DFT results

1. the first transition state in the aqueous cleavage of the Si-H bond of Si(GeH3)3-H (a cluster model of SiGe) by HF, 3 further explicit waters, etchant at 1 mol/L, associative path; at this point: Si-F forms and 2 H transfers: ωB97M-V/SMD//B3LYP-D4 Wiberg bond order between the central Si and the leaving H 0.91, IAO charge on the central Si atom 0.45 e, charge of the departing H atom in the intrinsic atomic orbital basis -0.14 e, Wiberg index for the partially formed Si-F bond 0.26
2. Si(SiH3)(OH)2–H species in the aqueous phase, dash indicates the target bond, before onset of attack: ωB97M-V/SMD//B3LYP-D4 Wiberg bond order between the central Si and the leaving H 0.87, IAO charge on the central Si atom 1.24 e, charge of the departing H atom in the intrinsic atomic orbital basis -0.21 e, energy of the highest occupied molecular orbital -10.141 eV, energy of the lowest unoccupied molecular orbital (which may be diffuse) 0.832 eV
3. intermediate in the aqueous oxidation of the Si-H bond of Si(GeH3)F2-H (a cluster model of SiGe) by peracetic acid, 3 further explicit waters, etchant at 1 mol/L, multistep oxidation; at this point: adduct: ωB97M-V/SMD//B3LYP-D4 Wiberg bond order between the central Si and the leaving H 0.84, IAO charge on the central Si atom 1.34 e, charge of the departing H atom in the intrinsic atomic orbital basis -0.21 e, WBI of the newly formed Si–O bond 0.44
4. the third intermediate in the aqueous oxidation of the Si-H bond of Si(NH2)3-H (a cluster model of hydrogen-rich nitride or polysilazane) by H2O2, 3 further explicit waters, etchant at 1 mol/L, multistep oxidation; at this point: adduct: ωB97M-V/SMD//B3LYP-D4 Wiberg bond order between the central Si and the leaving H 0.78, IAO charge on the central Si atom 1.48 e, charge of the departing H atom in the intrinsic atomic orbital basis -0.28 e
5. the first transition state in the aqueous cleavage of the Si-H bond of SiH(SiH3)2-H (a cluster model of silicon) by HF2⁻, 3 further explicit waters, etchant at 1 mol/L, associative path; at this point: Si-F forms and 2 H transfers: ωB97M-V/SMD//B3LYP-D4 Wiberg bond order between the central Si and the leaving H 0.92, IAO charge on the central Si atom 0.41 e, charge of the departing H atom in the intrinsic atomic orbital basis -0.15 e, Wiberg index for the partially formed Si-F bond 0.19
6. the transition state in the aqueous cleavage of the Si-H bond of SiH(GeH3)2-H (a cluster model of SiGe) by water, 3 further explicit waters, in pure water, direct path with no adduct; at this point: Si-O forms, Si-H breaks and 4 H transfers: ωB97M-V/SMD//B3LYP-D4 Wiberg bond order between the central Si and the leaving H 0.58, IAO charge on the central Si atom 0.56 e, charge of the departing H atom in the intrinsic atomic orbital basis -0.31 e, Wiberg index for the partially formed Si-O bond 0.45
7. third transition state in the aqueous cleavage of the Si-H bond of Si(SiH3)(NH2)(OH)-H (a cluster model of silicon with nitrogen) by F⁻, 3 further explicit waters, etchant at 1 mol/L, associative path; at this point: Si-O forms: ωB97M-V/SMD//B3LYP-D4 Wiberg bond order between the central Si and the leaving H 0.82, IAO charge on the central Si atom 1.26 e, charge of the departing H atom in the intrinsic atomic orbital basis -0.24 e, Wiberg index for the partially formed Si-O bond 0.16
8. aqueous Si(SiH3)2F-H, before any attack on the bond shown by the dash: ωB97M-V/SMD//B3LYP-D4 Wiberg bond order between the central Si and the leaving H 0.92, IAO charge on the central Si atom 0.74 e, charge of the departing H atom in the intrinsic atomic orbital basis -0.14 e, energy of the highest occupied molecular orbital -9.706 eV, energy of the lowest unoccupied molecular orbital (which may be diffuse) 0.716 eV